First-principles data

[r2SCAN meta-GGA] Cu8Zn4Al7Ga [Fmm2]: formation energy = -0.2 eV/atom
[r2SCAN+rVV10] CaSiO3-walstromite, Bi_Si defect (site 1 of 3), sublattice concentration 1/6: ΔE_sub = 8.1 eV
[r2SCAN meta-GGA] WPt3Ni [C2/c]: mean density of states in a window of roughly ±0.2 eV centred on E_F = 0.791 states/eV per atom
[HSE06 hybrid DFT] V2BaP4O14 [P-1, no. 2], S_O defect (site 5 of 7), sublattice concentration 1/28 (remark: doubtful): calculated largest gap near E_F = 2.850 eV
[r2SCAN meta-GGA] MgAg8In2 [C2/m], (001) surface, 12.6 Å film (remark: doubtful): mean density of states in a window of roughly ±0.2 eV centred on E_F = 0.311 states/eV per atom
[PET-OMat-S (machine-learned potential)] full-Heusler Co2MnSi, Rh_Mn defect, sublattice concentration 1/8: ΔE_sub = 1.3 eV
[HSE06 hybrid DFT] Y2MgN [P6_3/mmc, no. 194], Ni_Mg defect, sublattice concentration 1/8: ΔE_sub = 0.9 eV
[AM05] InAu4Sc2Mg [R-3m, no. 166], (11-20) surface plane, d_slab = 7.0 Å (remark: doubtful: it includes the strain energy of another functional's geometry): surface energy per unit area = 1.3 J m⁻²